First-principles data

Calculations on dicarbonyl(cyclopentadienyl)cobalt adsorbed on a full inhibitor layer of butanethiol (bound by BuSH → C4H9S* + ½ H2; 6.1 per nm²) on Cu(111) (clean surface) (1.48 nm² cell) with r²SCAN+rVV10 (remark: not checked against measurements) yield a molecular ΔE_ads (negative for binding) of -0.37 eV. With transition-state theory on optB88-vdW//r²SCAN+rVV10, we obtain for the reaction [C5H14NSi]* + Si(OH)(OtBu)3 → OH* + [C5H14NSi]Si(OtBu)3* (Si(OH)(OtBu)3 = tris(tert-butoxy)(hydroxy)silane) at a full inhibitor layer of (dimethylamino)trimethylsilane (bound by SiMe3(NMe2) → SiC5H14N* + ½ H2; 2.0 per nm²), less one molecule per cell, on W(110) (clean surface) (1.48 nm² cell, gas at 10 Pa) (remark: not checked against measurements; from a constrained structure, not a true saddle; with estimated vibrations) a log10(k/s⁻¹) from the adsorbed state at 250 °C of -24.0. With ωB97M-V//r²SCAN+rVV10, we obtain for the reaction O-H* + MoO2Cl2 → O-MoO2Cl* + HCl at a full inhibitor layer of (dimethylamino)trimethylsilane (bound by SiMe3(NMe2) + H* → SiC3H9* + C2H7N; 3.1 per nm²), less one molecule per cell, on hydroxylated (-111) surface of monoclinic HfO2 with terminal and bridging OH coverages of 2.3 and 2.3 nm⁻², respectively (1.31 nm² cell) (remark: not checked against measurements; the reference layer relaxed to a lower form) a reaction energy before product desorption, relative to the separated reactants of -1.13 eV and a ΔE_rxn (separated reactants → separated products) of -0.92 eV. With rev-vdW-DF2//r²SCAN+rVV10, we obtain for the reaction [C4H10O3Si]H* + Hf(NMe2)4 → [C4H10O3Si]Hf(NMe2)3* + HNMe2 (Hf(NMe2)4 = tetrakis(dimethylamido)hafnium) at a full inhibitor layer of butyltrihydroxysilane (bound by Si(nBu)(OH)3 → SiC4H11O3* + ½ H2; 5.1 per nm²), less one molecule per cell, on Ru(0001) (clean surface) (1.57 nm² cell) (remark: not checked against measurements; the reference layer relaxed to a lower form) a ΔETS (vs. separated reactants) of 0.49 eV and a surface reaction barrier starting from the adsorbed state of 1.02 eV. Calculations on bis(cyclopentadienyl)ruthenium adsorbed on β-Si3N4(0001) functionalized with Si-H (6.0 nm⁻²) and NH (6.0 nm⁻²) (1.50 nm² cell) with transition-state theory on optB88-vdW//r²SCAN+rVV10 (remark: not checked against measurements) yield an Arrhenius activation energy for molecular desorption (250 °C) of 0.62 eV, a base-10 logarithm of the rate constant for desorption of the intact molecule in s⁻¹ at 150 °C of 9.3, a base-10 logarithm of the rate constant for desorption of the intact molecule in s⁻¹ at 250 °C of 10.7, a base-10 logarithm of the rate constant for desorption of the intact molecule in s⁻¹ at 350 °C of 11.6 and a base-10 logarithm of the rate constant for desorption of the intact molecule in s⁻¹ at 450 °C of 12.3. With r²SCAN+rVV10, we obtain for tricarbonyl(trimethylenemethane)ruthenium adsorbed on a full inhibitor layer of acetone (bound by acetone → C3H5O* + ½ H2; 3.4 per nm²) on TiN (100), bare (1.78 nm² cell) (remark: not checked against measurements; its electronic state is in doubt) a molecular ΔE_ads (negative for binding) of -0.59 eV. Calculations on the reaction C8H11O3Si* + H2 → C8H12O3Si + H* at a full inhibitor layer of trimethoxy(phenyl)silane (bound by SiPh(OMe)3 + H* → SiC8H11O2* + CH4O; 1.8 per nm²) on a-Al2O3 with an OH site density of 7.2 sites/nm² (1.11 nm² cell, gas at 10 Pa) with transition-state theory on optB88-vdW//r²SCAN+rVV10 (remark: r2SCAN+rVV10 missed its lab check on layers' densities and losses; crowded by its periodic images; one patch of a glass that a learned potential made; the slab has a lower form; with estimated vibrations) yield an Arrhenius activation energy referenced to the adsorbed state at 250 °C of 1.87 eV, a log10(k/s⁻¹) from the adsorbed state at 250 °C of -7.4 and a log10 of the reactive sticking probability at 250 °C of -27.6. Calculations on the reaction [C4H9S]* + MoCl5 → Cl* + [C4H9S]MoCl4 at a full inhibitor layer of butanethiol (bound by BuSH + NH2* → C4H9S* + NH3; 3.4 per nm²) on NH2/H-terminated Si(100)-(2×1) (one of each per dimer, all NH2 on the same side of the dimer row) (1.18 nm² cell, gas at 10 Pa) with transition-state theory on rev-vdW-DF2//r²SCAN+rVV10 (remark: not checked against measurements; with estimated vibrations) yield a log10 of the net rate per site in s⁻¹ at 250 °C, ignoring competing reactions of -7.0, a log10 of the net rate per site in s⁻¹ at 400 °C, ignoring competing reactions of -5.9 and a log10 of the net rate per site in s⁻¹ at 550 °C, ignoring competing reactions of -5.2. With transition-state theory on HSE06-D3(BJ)//r²SCAN+rVV10, we obtain for the reaction Si-H* + Hf(MeCp)2Me(OMe) → Si-Hf(MeCp)2(OMe)* + CH4 (Hf(MeCp)2Me(OMe) = methoxo(methyl)bis(methylcyclopentadienyl)hafnium) on α-cristobalite SiO2(101) surface with 4.9 Si-H groups per nm² (1.63 nm² cell, gas at 10 Pa) (remark: r2SCAN+rVV10 missed its lab check on sticking probabilities; with estimated vibrations) a log10(k/s⁻¹) from the adsorbed state at 250 °C of -7.0. Calculations on H2O adsorbed on a full inhibitor layer of butylphosphonic acid (bound by BuPO3H2 + OH* → PC4H10O3* + H2O; 3.4 per nm²) on Mo native oxide, modeled as a-MoO3 with 4.1 OH/nm² (1.46 nm² cell) with transition-state theory on ωB97M-V//r²SCAN+rVV10 (remark: r2SCAN+rVV10 missed its lab check on layers' densities and losses; one patch of a glass that a learned potential made) yield an Arrhenius activation energy for molecular desorption (250 °C) of 0.34 eV, a base-10 logarithm of the rate constant for desorption of the intact molecule in s⁻¹ at 150 °C of 11.3, a base-10 logarithm of the rate constant for desorption of the intact molecule in s⁻¹ at 250 °C of 12.1, a base-10 logarithm of the rate constant for desorption of the intact molecule in s⁻¹ at 350 °C of 12.6 and a base-10 logarithm of the rate constant for desorption of the intact molecule in s⁻¹ at 450 °C of 13.0. Calculations on the reaction hexyne → C6H10* (in which its C bonds to the surface's O; hexyne = 3-hexyne) on disordered RuO2 layer on Ru(0001), with 3.8 OH per nm² (a model of ruthenium's native oxide) (1.57 nm² cell) with rev-vdW-DF2//r²SCAN+rVV10 (remark: not checked against measurements; its electronic state is in doubt; one patch of a glass that a learned potential made) yield an annealed-surface reaction energy, separated reactants to adsorbed products of -3.10 eV. Calculations on the reaction C3H9Si* → CH3* + C2H6Si* at a full inhibitor layer of chlorotrimethylsilane (bound by SiMe3Cl → SiC3H9* + Cl*; 2.0 per nm²) on Mo(110) (clean surface) (1.54 nm² cell) with r²SCAN+rVV10 (remark: this method missed its lab check on layers' densities and losses; the products may lie far above their lowest places) yield a reaction energy before product desorption of 0.09 eV. Calculations on the reaction O-[C5H13O2Si]* + HfCl4 → O-HfCl3* + [C5H13O2Si]Cl at a full inhibitor layer of trimethoxy(propyl)silane (bound by Si(nPr)(OMe)3 + H* → SiC5H13O2* + CH4O; 2.0 per nm²) on OH-terminated a-WO3 (4.1 OH/nm²) as a model for tungsten native oxide (1.46 nm² cell) with r²SCAN+rVV10 (remark: not checked against measurements; from a constrained structure, not a true saddle; one patch of a glass that a learned potential made) yield a ΔETS (vs. separated reactants) of 1.42 eV and a surface reaction barrier starting from the adsorbed state of 2.41 eV. With optB88-vdW//r²SCAN+rVV10, we obtain for the reaction Ge-H* + Hf(NMe2)4 → Ge-Hf(NMe2)3* + HNMe2 (Hf(NMe2)4 = tetrakis(dimethylamido)hafnium) on Si0.5Ge0.5(100) with OH on the Si end and H on the Ge end of each dimer, placed on alternate sides of the row (1.22 nm² cell) (remark: not checked against measurements; one random arrangement of the alloy) a reaction energy before product desorption, relative to the separated reactants of -1.52 eV, a ΔE_rxn (separated reactants → separated products) of -0.56 eV, a reaction energy including product desorption, relative to the separated reactants, with the surface annealed of -0.69 eV and a gaseous product desorption energy of 0.96 eV. With transition-state theory on r²SCAN+rVV10 (no better than guessing on published processes), we obtain for the initial uptake of MoCl5 with no inhibitor on bare Mo(110) versus β-Si3N4(0001) with 6.0 Si-H and 6.0 NH per nm² (precursor at 10 Pa) (remark: this method missed its lab check on sticking probabilities; first steps on ideal surfaces, not a film's selectivity; the limits are for a further step that takes 1 s or no time; this approach missed its lab check on selectivity; uptake on H-terminated Si3N4 is rough; uptake on Mo(110) may be too high) a lower limit of log10 of the uptake rate on Mo(110) divided by that on Si3N4 terminated with H at 250 °C of 9.1 and an upper limit of log10[r(Mo(110))/r(H-terminated Si3N4)] at 250 °C of 10.2. Calculations on MoO2Cl2 adsorbed on a full inhibitor layer of (dimethylamino)trimethylsilane (bound by SiMe3(NMe2) + H* → SiC3H9* + C2H7N; 2.8 per nm²), less one molecule per cell, on ZnO(0001) (wurtzite, hydroxylated, bridging OH 5.6/nm²) (1.44 nm² cell) with optB88-vdW//r²SCAN+rVV10 (remark: not checked against measurements; includes a rearrangement of the surface; the polar slab has an unscreened field) yield a molecular ΔE_ads (negative for binding) of -2.24 eV. With ωB97M-V//r²SCAN+rVV10, we obtain for the reaction O-H* + Zr(NMe2)4 → O-Zr(NMe2)3* + HNMe2 (Zr(NMe2)4 = tetrakis(dimethylamido)zirconium) at a full inhibitor layer of butanethiol (bound by BuSH + OH* → C4H9S* + H2O; 3.0 per nm²) on hydroxylated m-ZrO2(-111), bridging OH coverage 4.5 nm⁻² (1.33 nm² cell) (remark: not checked against measurements; an unconfirmed saddle; other bonds change too; the true top may be higher) a ΔETS (vs. separated reactants) of -1.31 eV and a ΔETS = ETS(with inhibitor) − ETS(without inhibitor), best site on each surface of 1.40 eV. Calculations on the reaction Ru(tmm)(CO)3 → RuC7H6O3* (in which the surface's O-H bond parts; Ru(tmm)(CO)3 = tricarbonyl(trimethylenemethane)ruthenium) at a full inhibitor layer of aniline (bound by aniline + OH* → C6H6N* + H2O; 3.3 per nm²), less one molecule per cell, on hydroxyl-covered hexagonal La2O3(0001) (OH coverage 10.0 nm⁻²) (1.20 nm² cell) with optB88-vdW//r²SCAN+rVV10 (remark: not checked against measurements; other bonds change too; the slab has a lower form; the surface has many forms, and lower ones may exist) yield a reaction energy before product desorption, relative to the separated reactants of -0.78 eV. Calculations on the reaction Hf(NMe2)4 → C8H23HfN4* + H* (by C-H scission, on the surface's metal atoms; Hf(NMe2)4 = tetrakis(dimethylamido)hafnium) at a full inhibitor layer of (dimethylamino)trimethylsilane (bound by SiMe3(NMe2) → SiC5H14N* + ½ H2; 1.9 per nm²) on clean c-TaN(100), distorted (1.54 nm² cell, gas at 10 Pa) with transition-state theory on r²SCAN+rVV10 (remark: not checked against measurements; its electronic state is in doubt; the ideal slab's distortion is peculiar to this cell; with estimated vibrations) yield a log10 of the forward prefactor in s⁻¹ at 250 °C, with the adsorbed state as the initial state of 6.6. With transition-state theory on HSE06-D3(BJ)//r²SCAN+rVV10, we obtain for the reaction MoH(C5H5)2* + H2 → MoH2(C5H5)2* + H* (with that H on an atom that held the fragment, and then MoC10H12 leaves to the gas) on amorphous Ta2O5 with 4.7 OH per nm², carrying the product of O-H* + MoCp2H2 → O-MoH(C5H5)2* + H2 (1.27 nm² cell, gas at 10 Pa) (remark: not checked against measurements; a lower path may exist; one patch of a glass that a learned potential made; the precursor's own reaction is doubtful; the slab has a lower form) an Arrhenius activation energy referenced to the adsorbed state at 250 °C of 1.09 eV, a log10(k/s⁻¹) from the adsorbed state at 250 °C of 1.1, a log10(k_rev/s⁻¹) at 250 °C of 0.3 and a log10 of the reactive sticking probability at 250 °C of -11.6. Calculations on the reaction O-H* + Hf(NMe2)4 → O-Hf(NMe2)3* + HNMe2 (with further changes of bonds; Hf(NMe2)4 = tetrakis(dimethylamido)hafnium) on GaN(0001) with θ(OH) = 0.75 and θ(H2O) = 0.25 per top-layer Ga atom (1.05 nm² cell) with optB88-vdW//r²SCAN+rVV10 (remark: not checked against measurements; the polar slab has an unscreened field; the slab has a lower form) yield a reaction energy including product desorption, relative to the separated reactants, with the surface annealed of -4.18 eV.